compound  method  remark  thermal conductivity at 600 K from Allen-Feldman theory [W m⁻¹ K⁻¹]
amorphous La oxynitride with 21% N  r²SCAN+rVV10  a learned potential made the glass; this method failed its lab check; its conductivities tend to be low  0.732